Calculated properties

When gaseous Cu(OH)(dmap) (name: (1-dimethylamino-2-propoxo)(hydroxo)copper) is calculated with G0W0@ωB97X-D3(BJ)//ωB97X-D3(BJ) (remark: not checked against measurements), the binding energy of occupied level 43 (counted from the highest, with levels of like energy grouped) is 22.9 eV, the binding energy of occupied level 44 (counted from the highest, with levels of like energy grouped) is 23.9 eV, the binding energy of occupied level 45 (counted from the highest, with levels of like energy grouped) is 24.3 eV, the binding energy of occupied level 46 (counted from the highest, with levels of like energy grouped) is 28.7 eV, the binding energy of occupied level 47 (counted from the highest, with levels of like energy grouped) is 29.0 eV and the binding energy of occupied level 48 (counted from the highest, with levels of like energy grouped) is 29.9 eV.